First-principles data

## Li3NdSe3 (space group R-3)
r2SCAN meta-GGA results
minimum lithium–selenium bond distance d_min: 2.57 Å
minimum neodymium–selenium bond distance d_min: 2.95 Å